Crystal  Space group  Method  Remark  Mixing enthalpy with respect to P2/m Zr4CO and P2/m Zr4CS [meV/atom]
Zr8C2SO  C2/m, monoclinic  DFT (LDA)  doubtful: it includes the strain energy of another functional's geometry  31.84